Simulation summary

With HSE06, we obtain for Ti_Hf–Zr_Hf in baddeleyite-type HfO2 (charge -1, spin 1/2, about C1 symmetry, nucleus: O with 2 Hf at 2.03 to 2.04 Å and 1 Ti at 2.06 Å, 2.06 Å from the atom with the most spin) a smallest-magnitude principal value of the ¹⁷O hyperfine tensor of 0.81 MHz, an oxygen-17 hyperfine interaction tensor eigenvalue with the middle absolute value of 3.61 MHz, a ¹⁷O HFC principal value Aii (greatest in magnitude) of 4.16 MHz and an A_iso^core(¹⁷O) of -1.05 MHz.

Calculations on the point defect Tc_In in bixbyite In2O3 (Ia-3) (charge +1, spin 3/2, on the In site with 6 O at a mean 2.18 Å, about S6 symmetry, nucleus: O with 4 In at 2.15 to 2.20 Å, 4.51 Å from the atom with the most spin, mean of 6 alike) with HSE06 yield a smallest-magnitude principal value of the ¹⁷O hyperfine tensor of -0.07 MHz, an oxygen-17 hyperfine interaction tensor eigenvalue with the middle absolute value of -0.28 MHz, a ¹⁷O HFC principal value Aii (greatest in magnitude) of -0.57 MHz and an A_iso^core(¹⁷O) of 0.06 MHz.

With HSE06, we obtain for Al_Hf–La_Zr in HfZrO4 (Pc) (polar orthorhombic phase, Hf and Zr in alternate (001) planes, charge -1, spin 1/2, about C1 symmetry, nucleus: O with 1 Al at 1.87 Å, 1 O at 2.11 Å, 1 Zr at 2.14 Å and 1 La at 2.50 Å, with the most spin) (remark: this charge is never the stable one) a smallest-magnitude principal value of the ¹⁷O hyperfine tensor of 18.8 MHz, an oxygen-17 hyperfine interaction tensor eigenvalue with the middle absolute value of 20.7 MHz, a ¹⁷O HFC principal value Aii (greatest in magnitude) of -217 MHz and an A_iso^core(¹⁷O) of 68.1 MHz.

Calculations on N_O–N_O in zircon (ZrSiO4) (charge +1, spin 1/2, about C1 symmetry, nucleus: O with 1 Si at 1.61 Å and 2 Zr at 2.15 to 2.31 Å, 2.83 Å from the atom with the most spin) with HSE06 (remark: a lower, rearranged state exists) yield a smallest-magnitude principal value of the ¹⁷O hyperfine tensor of -0.75 MHz, an oxygen-17 hyperfine interaction tensor eigenvalue with the middle absolute value of -0.85 MHz, a ¹⁷O HFC principal value Aii (greatest in magnitude) of -8.99 MHz and an A_iso^core(¹⁷O) of 2.05 MHz.

With HSE06, we obtain for Nb_Zr–Si_Zr in monoclinic ZrO2 (charge 0, spin 1/2, about C1 symmetry, nucleus: O with 3 Zr at 2.13 to 2.21 Å and 1 Nb at 2.24 Å, 2.24 Å from the atom with the most spin) a smallest-magnitude principal value of the ¹⁷O hyperfine tensor of -2.55 MHz, an oxygen-17 hyperfine interaction tensor eigenvalue with the middle absolute value of 3.86 MHz, a ¹⁷O HFC principal value Aii (greatest in magnitude) of 5.13 MHz and an A_iso^core(¹⁷O) of 0.52 MHz.

With HSE06, we obtain for Zn on Al's site next to interstitial Cu in alpha-Al2O3 (R-3c) (charge +1, spin 1/2, about C1 symmetry, nucleus: O with 3 Al at 1.84 to 1.96 Å, 1 Cu at 2.09 Å and 1 Zn at 2.11 Å, 2.09 Å from the atom with the most spin) a smallest-magnitude principal value of the ¹⁷O hyperfine tensor of 2.83 MHz, an oxygen-17 hyperfine interaction tensor eigenvalue with the middle absolute value of 4.45 MHz, a ¹⁷O HFC principal value Aii (greatest in magnitude) of 4.80 MHz and an A_iso^core(¹⁷O) of -0.48 MHz.

Calculations on Mg on Zn's site next to Sn on Zn's site in wurtzite ZnO (P63mc) (charge +1, spin 1/2, about Cs symmetry, nucleus: O with 4 Zn at 1.96 to 1.99 Å, 3.79 Å from the atom with the most spin) with HSE06 (remark: probably depends on the cell's size) yield a smallest-magnitude principal value of the ¹⁷O hyperfine tensor of -18.1 MHz, an oxygen-17 hyperfine interaction tensor eigenvalue with the middle absolute value of -18.1 MHz, a ¹⁷O HFC principal value Aii (greatest in magnitude) of -20.5 MHz and an A_iso^core(¹⁷O) of 0.06 MHz.

With HSE06, we obtain for Si_Hf–V_O in HfSiO4 (I41/amd) (charge +1, spin 1/2, about Cs symmetry, nucleus: O with 1 Si at 1.59 Å and 1 Hf at 2.00 Å, 3.51 Å from the atom with the most spin, mean of 2 alike) (remark: this charge is never the stable one) a smallest-magnitude principal value of the ¹⁷O hyperfine tensor of -3.07 MHz, an oxygen-17 hyperfine interaction tensor eigenvalue with the middle absolute value of -3.13 MHz, a ¹⁷O HFC principal value Aii (greatest in magnitude) of -7.82 MHz and an A_iso^core(¹⁷O) of 1.06 MHz.